We ran r²SCAN on HSE06 geometries on Li_i in monoclinic hafnia (charge 0, spin 1/2, about C1 symmetry, nucleus: Hf with 7 O at 2.05 to 2.23 Å, 3.3 Å from the atom with the most spin) (remark: hardly checked against measurements for such a metal; this charge is never the stable one; the orbital term is left out, and may be large; the isotropic part lacks core polarization) and found that its A_iso(¹⁷⁷Hf) is 13.3 MHz and its b(¹⁷⁷Hf) in A∥ = a + 2b is -0.83 MHz. We ran r²SCAN on HSE06 geometries on N_O in ordered Hf0.5Zr0.5O2 in Pc (polar orthorhombic phase, Hf and Zr in alternate (001) planes, charge +2, spin 1/2, on the O site with 2 Hf and 1 Zr at a mean 2.11 Å, about C1 symmetry, nucleus: Hf with 7 O at 2.07 to 2.28 Å, 3.1 Å from the atom with the most spin) (remark: the isotropic part lacks core polarization) and found that its A_iso(¹⁷⁷Hf) is 22.1 MHz and its b(¹⁷⁷Hf) in A∥ = a + 2b is 2.37 MHz. We ran DD-PBE0 on HSE06 geometries on the (N_O + Va_O) complex in hafnium silicate in I4_1/amd (charge 0, spin 1/2, about Cs symmetry, nucleus: Hf with 6 O at 2.05 to 2.26 Å and 1 N at 2.11 Å, 3.05 Å from the atom with the most spin) (remark: this charge is never the stable one; the isotropic part lacks core polarization) and found that its A_iso(¹⁷⁷Hf) is -16.2 MHz and its b(¹⁷⁷Hf) in A∥ = a + 2b is 1.44 MHz.